Simulation summary

Within r²SCAN, orthorhombic Au6Y5Ca [Cmmm] is found to have a wavelength (dip in reflectance) of 450 nm and a reflectance (dip in reflectance) of 28 %.
Within r²SCAN, rhombohedral Hg2CaTeO6 [R-3] is found to have a formation energy of -1.35 eV/atom.
orthorhombic PuKCs2O5 [Immm] was studied in r2SCAN+U, where its quadrupole coupling size (K) equals 4.25 MHz and its highest NQR line (K) equals 2.13 MHz.
Within r2SCAN+rVV10, Sn2Se3 [Pnma] is found to have an elastic constant (C44) of 15.3 GPa, an elastic constant (C55) of 15.2 GPa and an elastic constant (C66) of 27.4 GPa.